α-cristobalite SiO$_2$(101) with a single-silanol density of 4.9 nm⁻², reaction O-Sn(tBu)(NMe2)2* + NH3 → O-Sn(tBu)(NH2)(NMe2)* + HNMe2 (co-reactant's ligand exchange; following O-H* + Sn(tBu)(NMe2)3 → O-Sn(tBu)(NMe2)2* + HNMe2; the grafted Sn is bonded to one O of the surface), 1.63 nm² supercell by HSE06-D3(BJ)//r2SCAN+rVV10 (remark: not checked against measurements) => reactant E$_{ad}$ (negative for exothermic adsorption) -0.67 eV, reaction energy from separated reactants to separated products -0.05 eV, reaction energy from isolated reactants to adsorbed products (before desorption) -0.47 eV, volatile by-product desorption energy 0.43 eV
Ge(111):H (1 H per top Ge), etch step (*Ge)SiBr3 + HBr(g) → *GeH + SiBr4(g) (HBr breaking the last Si-Ge back bond), 1.25 nm² surface cell by RPBE//r2SCAN+rVV10 (remark: not checked against measurements) => initial-state adsorption energy E$_{ad}$ (negative for binding) 0.09 eV, reaction energy from separated reactants to separated products -0.78 eV